formula & symmetry & system & functional & remark & result \\
\hline
AlN & F-43m & extrinsic stacking fault on (111), repeated every 48 Å & TASK on r2SCAN geometries & not checked against measurements & calculated band gap narrowing 0.162 eV; valence band edge relative to the perfect crystal's 0.149 eV; conduction band edge relative to the perfect crystal's -0.013 eV \\
amorphous InGaZnO$_{4}$ (a-InGaZnO$_{4}$) & - & O atom (neighbours Ga at 1.81 Å (which has 4 O), Zn at 1.96 Å (4 O), Zn at 1.96 Å (4 O); 2.81 Å from the defect) at an O vacancy (charge 0; the missing O was bonded to 1 In, 1 Ga and 2 Zn; nearest metals In at 1.7 Å, Ga at 1.7 Å, Zn at 2.4 Å, Zn at 2.8 Å and In at 3.6 Å) & LAK with a full core hole on r2SCAN geometries & such values missed their lab check; a learned potential made the glass & shift of the onset of the O K-edge absorption (relative to the same atom without the defect) -0.48 eV; shift of the centroid of the O K-edge absorption (relative to the same atom without the defect) 0.43 eV \\
perovskite modification of SrSnO$_{3}$ & - & monodomain (001) epilayer at 0 K, +3% equibiaxial strain, Pnma, pseudocubic a ≤ b, fixed-strain boundary conditions & DFT-PBEsol & not checked against measurements & lowest principal static permittivity 17.0; middle principal static permittivity 19.0; highest principal static permittivity 23.2 \\
reaction Co(acac)3(g) + 2 SiH3CH3(g) → CoSi2(s) + 2 CH3CCH(g) + 3 CH2CO(g) + C2H4(g) + 3 CO(g) + 15/2 H2(g) & - & acac: acetylacetonate & RPBE//rev-vdW-DF2 & this method missed its lab check, putting depositions too far uphill & electronic reaction energy 11.32 eV; reaction free energy with each gas at 1 bar (200 °C) 0.15 eV; reaction free energy with each gas at 1 bar (300 °C) -1.81 eV; reaction free energy with each gas at 1 bar (400 °C) -3.78 eV \\
sulfur at the coincidence-lattice interface between the (001) faces of Cu and TiN & - & one solute per 0.83 nm² of interface, lattice-matched at 13:9 surface cells with a 33.7° twist, mismatch strain of 1.5% and 1.5% taken up by TiN & DFT-r2SCAN & not checked against measurements; an idealized interface, with no sites tried inside the TiN & free-surface segregation energy from a substitutional site in bulk Cu (negative if bound) (solute on the TiN fracture surface) -1.67 eV \\
Si(111) with one H on each top Si atom & - & etch step (*Si)GeBr3 + HF(g) → *SiH + GeBr3F(g) (HF breaking the last Ge-Si back bond), simulation cell with a 1.15 nm² cross-section parallel to the surface & r2SCAN+rVV10 & - & zero-point correction to the activation barrier (from the adsorbed state) -0.15 eV; zero-point correction to the transition-state energy (relative to the separated reactants) -0.10 eV; zero-point correction to the adsorption energy before reaction 0.05 eV; zero-point correction to the reaction energy (from the separated reactants to the separated products) 0.00 eV \\
RhAl & Pm-3m & O migration by the interstitial mechanism & r2SCAN + harmonic transition-state theory & not checked against measurements; most of the impurity would be trapped at vacancies, so a measured diffusivity would be lower & log10 of the diffusivity in m²/s (100 °C) -11.4; log10 of the diffusivity in m²/s (400 °C) -9.3; log10 of the diffusivity in m²/s (800 °C) -8.3; activation energy of diffusion (Arrhenius slope at 400 °C) 0.36 eV; log10 of the diffusion prefactor D0 in m²/s (400 °C) -6.6 \\
monoclinic HfO$_{2}$ & - & complex formed by H in an interstitial position and N in an interstitial position, net spin moment: 1 μB for charge +3, 0 μB for charge +2, metastable defect configuration for charge +2 & DD-r2SCAN & the pair isn't bound at some charges; such values missed their lab check & relaxation energy (charge +3, from the geometry of charge +2) 1.94 eV; Huang Rhys factor (charge +3, from the geometry of charge +2) 57; effective phonon energy (charge +3, along the +3/+2 configuration coordinate) 31 meV; relaxation energy (charge +2, from the geometry of charge +3) 2.09 eV; Huang Rhys factor (charge +2, from the geometry of charge +3) 41; effective phonon energy (charge +2, along the +3/+2 configuration coordinate) 47 meV \\